Calculated properties

* Al1 Ir1 Sc2 (space group No. 123), (110) face, film 4.7 angstroms in thickness: BEEF-vdW work function φ 3.95 eV